monoclinic HfO<sub>2</sub>, S-for-O substitution next to a Sr-for-Hf substitution (S<sub>O</sub>–Sr<sub>Hf</sub>), charge +1, spin 1/2, on the O site with 3 Hf at a mean 2.08 Å, about C1 symmetry, nucleus: O with 1 S at 2.03 Å and 3 Hf at 2.15 to 2.21 Å, 2.03 Å from the atom with the most spin; r2SCAN on HSE06 geometries (remark: this charge is never the stable one); ¹⁷O C<sub>Q</sub> -4.63 MHz; Voronoi atomic spin population ρ 0.212 electrons